Calculated properties

DFT (r2SCAN) predicts that monoclinic Zr₂V₂FeCo (P2₁/m) has a volume per atom of 15.5 Å³/atom.
DFT (r2SCAN) predicts that monoclinic Ho₅BTe₄ (C2/m) has a volume per atom of 26.8 Å³/atom.